DD-PBE0 on HSE06 geometries gives a pair made of substitutional Mg and the C self-interstitial in cubic diamond (carbon) (charge -1, spin 1/2, about Cs symmetry, nucleus: C with 4 C at 1.49 to 1.56 Å, 2.25 Å from the atom with the most spin, mean of 2 alike) an A_iso(¹³C) of 33.3 MHz, a dipolar ¹³C hyperfine coupling constant T (A∥ = a_iso + 2T) of 3.69 MHz and a net spin within the atom's Voronoi cell of 0.030 electrons.
HSE06 predicts that a Fe-for-Si substitution in zinc-blende silicon carbide (3C polytype, charge +1, spin 1/2, about D2d symmetry, nucleus: C with 4 Si at 1.88 to 1.89 Å, 3.62 Å from the atom with the most spin, mean of 4 alike) (remark: the ground state is unsure; may be spin-contaminated) has an A_iso(¹³C) of 1.61 MHz, a dipolar ¹³C hyperfine coupling constant T (A∥ = a_iso + 2T) of 0.78 MHz and a net spin within the atom's Voronoi cell of 0.001 electrons.